## CuInO2 (R3m)
HSE06 results
calculated band gap: 0.00 eV